First-principles data

DFT-HSE06 run on Si (P21/m, no. 11), (010) facet, 11.5 Å slab, dangling bonds saturated with H finished: film thickness t between the outermost non-hydrogen atom centers = 9.765 Å, d_min (non-H atoms only) = 2.284 Å
r²SCAN+D3(BJ)-ATM run on InAlPSb (R3m), neutral P vacancy (next to 3 Al and 1 In), 32-atom cell (remark: doubtful: the moment doesn't fit the electron count, so bands are partly filled on this k-mesh) finished: net spin magnetisation per cell = 0.636 μB, maximum spin magnetic moment on a single atom = 0.095 μB